With r2SCAN meta-GGA, we obtain for the C14 MgCo$_{2}$ (10-11) surface (space group #194) (terminated by half a layer of Co, with MgCo beneath) an azimuthally averaged tensile surface stress of 1.5 N/m.

Calculations on a Be$_\text{Ga}$-Va$_\text{Ga}$ pair in wurtzite GaN with HSE06 hybrid DFT (remark: Be_Ga–v_Ga(-4) may not be converged; Be_Ga–v_Ga can rearrange into a lower defect) yield an E$_{b}$ (n-type limit, E$_{F}$ = E$_{c}$, > 0 is attractive) of -1.26 eV.

With r2SCAN meta-GGA, we obtain for a random alloy of Sc1.75Gd0.25O3 (space group Ia-3) a mixing energy of 21.0 meV per atom, an enthalpic interaction parameter of 0.481 eV per shared site, a net magnetic spin moment μ$_{spin}$ of 0.00 μ_B/atom, a density of 4.47 g cm⁻³ and a (V − V$_{Vegard}$)/V$_{Vegard}$ of 0.1 %.

With HSE06 hybrid DFT, we obtain for the Sn$_\text{In}$ defect in SrCuInS$_{3}$ (space group #11) (remark: further charges may be stable) a charge-state transition level (+1/-1) referenced to the VBM of 0.78 eV and a charge-state transition level (+1/-1) under the CBM of 0.88 eV.

Calculations on Cl on O's site in CsSm(CO3)2 (space group C2/c) (site 8f at 0.09 0.38 0.1) with r²SCAN with HSE06 band edges yield a ZPL (h⁺ capture at q = 0) of 3.35 eV, a relaxation energy E$_{rel}$ (hole capture, initial charge 0) of 2.54 eV, a mean phonon energy E$_{ph}$ for capture of a hole by the 0 charge state of 71 meV and a classical hole capture barrier (q = 0) of 0.07 eV.

Calculations on the C$_\text{P}$ defect in Cd$_{2}$Sn$_{2}$AsP$_{3}$ (space group #5) (2b site (0, 0.75, 0.5), under growth conditions most favorable to the defect) with r²SCAN+rVV10 with HSE06 band edges yield a defect formation energy with E$_{F}$ halfway between the VBM and CBM of 2.65 eV.

Calculations on the (10-11) surface of La2MgRuO6 (space group R-3) (ending in half a plane of Ru over O, from the bulk band edges) with r2SCAN meta-GGA yield an E$_{vac}$ − E$_{CBM}$ of 3.52 eV.

With r2SCAN meta-GGA, we obtain for an excess electron self-trapped as a small polaron in V$_{2}$WO$_{8}$ (space group #8) a polaron stabilization energy of 0.15 eV, a depth of the level below the bottom of the conduction band of 0.70 eV and a lattice distortion energy of 0.55 eV.

Calculations on Sn5Te6 (space group R-3m) with r²SCAN+rVV10 yield a strain ε of the layer when freed from the bulk of -0.3 %, a stacking period per layer in the parent crystal of 21.45 angstrom and a shortest interlayer contact distance d$_{min}$ of 3.88 angstrom.

Calculations on the (100) surface of MgNiO3 (space group Pnma) (ending in 2 O over Mg, from the bulk band edges) with r²SCAN+U yield a valence band maximum below the vacuum level of 7.08 eV.

Calculations on the SrMoF$_{6}$ (0001) surface (space group #148) (terminated by 3 F, with Mo beneath, from the bulk band edges) with r²SCAN+U yield an E$_{vac}$ − E$_{CBM}$ of 5.87 eV.

With r2SCAN meta-GGA, we obtain for the CaBiVO$_{5}$ (011) surface (space group #61) (O-terminated, with O, CaV, O, O and BiO$_{2}$ beneath) an E$_{SS}$ − E$_{V}$ (filled surface states) of 0.75 eV, a lowest empty surface level below the bottom of the conduction band of 0.28 eV and an azimuthally averaged tensile surface stress of -0.1 N/m.

With r²SCAN with HSE06 band edges, we obtain for the H$_\text{i}$ defect in Ba$_{2}$WO$_{3}$F$_{4}$ (space group #9) (under the most favorable growth conditions for the defect) a defect formation energy with E$_{F}$ halfway between the VBM and CBM of -0.19 eV.

With r²SCAN+rVV10, we obtain for NiCoSe$_{4}$ (space group #12) a monolayer WF of 5.62 eV, a monolayer thickness between outermost atomic centers of 2.69 angstrom, a strain ε of the layer when freed from the bulk of -4.2 %, a stacking period per layer in the parent crystal of 5.00 angstrom and a shortest interlayer contact distance d$_{min}$ of 3.27 angstrom.

With HSE06 hybrid DFT, we obtain for the Va$_\text{Sr}$ defect in SrCaF$_{4}$ (space group #166) (remark: further charges may be stable) a charge-state transition level (+1/0) referenced to the VBM of 0.58 eV, a donor ionization energy (+1/0) of 8.46 eV, an acceptor ionization energy (0/-1) of 1.37 eV, a charge-state transition level (0/-1) under the CBM of 7.66 eV, a charge-state transition level (-1/-2) referenced to the VBM of 1.85 eV and a charge-state transition level (-1/-2) under the CBM of 7.19 eV.

Calculations on the BaCoN$_{3}$ (010) surface (space group #12) (BaCoN$_{3}$-terminated, with BaCoN$_{3}$ beneath) with r2SCAN meta-GGA yield a shift of the outer N atoms toward the vacuum, relative to the slab midplane of -0.11 angstrom, a shift of the outer Ba atoms toward the vacuum, relative to the slab midplane of -0.18 angstrom and a shift of the outer Co atoms toward the vacuum, relative to the slab midplane of -0.03 angstrom.